Calculations on MnTiO3 [Cmcm] with r2SCAN+U yield an energy offset ΔE to the next same-spin valence band of 0.72 eV.
With r²SCAN, we obtain for CuKF5 [Imma, no. 74] an energy offset ΔE to the next same-spin valence band of 0.00 eV.
With r²SCAN, we obtain for TcNaRbF6 [P-31c, no. 163] an energy offset ΔE to the next same-spin valence band of 0.00 eV and a ΔE to VB top of opposite spin of 2.82 eV.
With r²SCAN, we obtain for Rb3Li2PuF9 [P-3m1] an energy offset ΔE to the next same-spin valence band of 0.21 eV and a ΔE to VB top of opposite spin of 1.12 eV.
Calculations on Cu2PbF6 [C2/m, no. 12] with r²SCAN yield an energy offset ΔE to the next same-spin valence band of 0.00 eV.
Calculations on CrScK2Se4 [P2/m, no. 10] with r2SCAN+rVV10 yield an energy offset ΔE to the next same-spin valence band of 0.00 eV.
With r2SCAN+U, we obtain for MnCo3Li4O8 [P-1, no. 2] an energy offset ΔE to the next same-spin valence band of 1.22 eV.
With r²SCAN, we obtain for AcUPO2 [Cmcm] an energy offset ΔE to the next same-spin valence band of 0.00 eV.